First-principles data

Mn2CoAuSb2 [R3m] | PET-OMat-S (machine-learned potential) | lowest ω_opt(Γ) (< 0 if imaginary) 67.11 cm⁻¹
ordered Zr0.5Ti0.5SeTe, isolated sheet, ε_biax = +3% in plane | PBE | lowest ω_opt(Γ) (< 0 if imaginary) -30.04 cm⁻¹
C15 Pd2Sr [Fd-3m, cubic], same cell size and shape as SrRh2 | PBEsol | lowest ω_opt(Γ) (< 0 if imaginary) 84.60 cm⁻¹
PbHF [F-43m] | PET-OMat-S (machine-learned potential) | lowest ω_opt(Γ) (< 0 if imaginary) 18.25 cm⁻¹